Computed values

| Compound | Space group | Functional | Density of electronic states at εF [per eV per atom] |
|---|---|---|---|
| Ca5Ga2Sn5 | C2/m | r²SCAN | 0.43 |
| Cs2PdAt6 | Fm-3m | r²SCAN+rVV10 | 0.33 |
| Pt6Zn2B | Fm-3m | r²SCAN | 0.50 |
| Mg2AgZnGa | P2_1/m | r²SCAN | 0.26 |